{"formula": "ReMo3S5Se3", "sg": "#156", "case": "-1.2% [11-20] uniaxial strain", "xc": "r²SCAN+D3(BJ)", "D(E) averaged from about 0.4 eV below to about 0.4 eV above E_F [states/eV per atom]": 0.253, "energy difference ΔE with respect to the unstrained lattice [meV/atom]": 1.559, "stress along the uniaxial loading direction (positive for tension) [GPa]": -2.141}
{"formula": "Sn2Ni2CuAg3", "sg": "#6", "xc": "PBEsol", "D(E) averaged from about 0.4 eV below to about 0.4 eV above E_F [states/eV per atom]": 0.418}
{"formula": "TiCrCN", "sg": "#47", "case": "shear strain of +1.5% between the [010] and [001] directions", "xc": "r2SCAN", "D(E) averaged from about 0.4 eV below to about 0.4 eV above E_F [states/eV per atom]": 0.072, "highest spin magnetic moment among all atomic sites [μ_B]": 2.531}
{"formula": "TiTaNbC3", "sg": "P3m1", "xc": "optB88-vdW", "D(E) averaged from about 0.4 eV below to about 0.4 eV above E_F [states/eV per atom]": 0.325, "relative energy vs. the P-3m1 ordering with 33% heteroatomic pairs [meV/atom]": -0.470}
{"formula": "ordered Hg2SnS2.5Te0.5", "sg": "#156", "case": "at 2 gigapascals", "xc": "PBE", "D(E) averaged from about 0.4 eV below to about 0.4 eV above E_F [states/eV per atom]": 0.253}
{"formula": "CoSi", "sg": "#62", "xc": "LDA", "D(E) averaged from about 0.4 eV below to about 0.4 eV above E_F [states/eV per atom]": 0.587, "highest spin magnetic moment among all atomic sites [μ_B]": 0.000}
{"formula": "Co4B3", "sg": "#15", "xc": "PBEsol", "D(E) averaged from about 0.4 eV below to about 0.4 eV above E_F [states/eV per atom]": 0.923, "spin polarization near E_F [%]": -18.91, "highest spin magnetic moment among all atomic sites [μ_B]": 0.247}
{"formula": "MoW2N3", "sg": "#44", "case": "biaxially strained by +2.4% in the (001) plane", "xc": "r2SCAN", "D(E) averaged from about 0.4 eV below to about 0.4 eV above E_F [states/eV per atom]": 0.552, "energy difference ΔE with respect to the unstrained lattice [meV/atom]": 26.42, "average in-plane stress (tensile positive) [GPa]": 16.78}
{"formula": "NbTiCN", "sg": "#8", "xc": "LDA (VWN)", "D(E) averaged from about 0.4 eV below to about 0.4 eV above E_F [states/eV per atom]": 0.343}
{"formula": "Co8WTaTi2", "sg": "#156", "xc": "PBE+rVV10L", "D(E) averaged from about 0.4 eV below to about 0.4 eV above E_F [states/eV per atom]": 1.492, "spin polarization near E_F [%]": -8.95, "highest spin magnetic moment among all atomic sites [μ_B]": 0.891}
{"formula": "BiRuO3", "sg": "P4mm", "xc": "r²SCAN+rVV10", "D(E) averaged from about 0.4 eV below to about 0.4 eV above E_F [states/eV per atom]": 0.472}
{"formula": "Al3Nb4C6", "sg": "#194", "xc": "revTPSS", "D(E) averaged from about 0.4 eV below to about 0.4 eV above E_F [states/eV per atom]": 0.221}
{"formula": "hP12-WB2", "sg": "P63/mmc", "case": "-2.4% biaxial strain in the (10-10) plane", "xc": "r2SCAN", "D(E) averaged from about 0.4 eV below to about 0.4 eV above E_F [states/eV per atom]": 0.239, "energy difference ΔE with respect to the unstrained lattice [meV/atom]": 27.72, "average in-plane stress (tensile positive) [GPa]": -20.71}
{"formula": "WTa7C6Si2", "sg": "#8", "case": "-0.8% [001] uniaxial strain", "xc": "PBEsol", "D(E) averaged from about 0.4 eV below to about 0.4 eV above E_F [states/eV per atom]": 0.378}
{"formula": "Nb2TaN3", "sg": "#31", "case": "biaxially strained by +1.6% in the (001) plane", "xc": "revTPSS", "D(E) averaged from about 0.4 eV below to about 0.4 eV above E_F [states/eV per atom]": 0.090}
{"formula": "Al4RhRu3", "sg": "#123", "case": "P4/mmm ordering, 50% unlike pairs", "xc": "LDA (VWN)", "remark": "doubtful", "D(E) averaged from about 0.4 eV below to about 0.4 eV above E_F [states/eV per atom]": 0.593}
{"formula": "Nb2TiCrN4", "sg": "P2/m", "case": "on the lattice of Hf2TiCrN4", "xc": "PBE", "D(E) averaged from about 0.4 eV below to about 0.4 eV above E_F [states/eV per atom]": 0.573, "highest spin magnetic moment among all atomic sites [μ_B]": 2.084}
{"formula": "Zr2HfN3", "sg": "#12", "xc": "r2SCAN", "D(E) averaged from about 0.4 eV below to about 0.4 eV above E_F [states/eV per atom]": 0.304}
{"formula": "Mn5C2", "sg": "#15", "case": "(001) in-plane biaxial strain of +3%, no out-of-plane cell relaxation", "xc": "PBEsol", "D(E) averaged from about 0.4 eV below to about 0.4 eV above E_F [states/eV per atom]": 1.165, "energy difference ΔE with respect to the unstrained lattice [meV/atom]": 34.32, "average in-plane stress (tensile positive) [GPa]": 20.04}
{"formula": "PbSi5Ge6", "sg": "#156", "xc": "WC", "remark": "doubtful", "D(E) averaged from about 0.4 eV below to about 0.4 eV above E_F [states/eV per atom]": 0.128}
{"formula": "Ni3CoTi4Si4", "sg": "#6", "xc": "PBEsol", "D(E) averaged from about 0.4 eV below to about 0.4 eV above E_F [states/eV per atom]": 0.638}
{"formula": "NiLiP2O7", "sg": "#5", "case": "biaxially strained by +0.8% in the (100) plane", "xc": "PBEsol", "D(E) averaged from about 0.4 eV below to about 0.4 eV above E_F [states/eV per atom]": 0.256, "spin polarization near E_F [%]": 48.55, "highest spin magnetic moment among all atomic sites [μ_B]": 0.833, "energy difference ΔE with respect to the unstrained lattice [meV/atom]": 0.917, "average in-plane stress (tensile positive) [GPa]": 1.717}
{"formula": "ordered Sn0.25Si1.25Ge0.5C", "sg": "#8", "case": "(010) in-plane biaxial strain of +2.25%, no out-of-plane cell relaxation", "xc": "r2SCAN", "D(E) averaged from about 0.4 eV below to about 0.4 eV above E_F [states/eV per atom]": 0.087, "average in-plane stress (tensile positive) [GPa]": 7.374}
{"formula": "TiTa2C3", "sg": "#12", "xc": "SCAN", "D(E) averaged from about 0.4 eV below to about 0.4 eV above E_F [states/eV per atom]": 0.285}
{"formula": "CsCl-type AuMn", "xc": "r2SCAN", "D(E) averaged from about 0.4 eV below to about 0.4 eV above E_F [states/eV per atom]": 0.431, "highest spin magnetic moment among all atomic sites [μ_B]": 4.187, "experimental value": "AuMn (distorted CsCl type, P4/mmm): ordered moment 3.5 μB (for Mn)"}
{"formula": "Pt10LaNa", "sg": "#191", "xc": "PBE", "D(E) averaged from about 0.4 eV below to about 0.4 eV above E_F [states/eV per atom]": 0.673}
{"formula": "Al3LaBa2O9", "sg": "#164", "case": "using the Ba2LaFe3O9 cell parameters", "xc": "revPBE", "remark": "doubtful", "D(E) averaged from about 0.4 eV below to about 0.4 eV above E_F [states/eV per atom]": 0.546}
{"formula": "Hf3W4Si5", "sg": "#8", "case": "biaxially strained by +1.5% in the (001) plane", "xc": "r²SCAN+rVV10", "D(E) averaged from about 0.4 eV below to about 0.4 eV above E_F [states/eV per atom]": 0.465}
{"formula": "W5MoN6", "sg": "P-6m2", "case": "+1.5% biaxial strain in the (0001) plane, other dimensions held", "xc": "PBE", "D(E) averaged from about 0.4 eV below to about 0.4 eV above E_F [states/eV per atom]": 0.567, "energy difference ΔE with respect to the unstrained lattice [meV/atom]": 11.13, "average in-plane stress (tensile positive) [GPa]": 11.39}
{"formula": "ordered In0.5Al0.5Tl2Sb3", "sg": "#8", "xc": "PBE", "D(E) averaged from about 0.4 eV below to about 0.4 eV above E_F [states/eV per atom]": 0.137}
{"formula": "Mo3TaS8", "sg": "#187", "xc": "GFN1-xTB (tight binding)", "remark": "doubtful: it relaxed to a cell whose proportions differ from the given one's by over 8%", "D(E) averaged from about 0.4 eV below to about 0.4 eV above E_F [states/eV per atom]": 0.215}
{"formula": "ordered Ta0.5Nb0.5C", "sg": "#12", "case": "using the TaWC2 cell parameters", "xc": "PBEsol", "D(E) averaged from about 0.4 eV below to about 0.4 eV above E_F [states/eV per atom]": 0.325}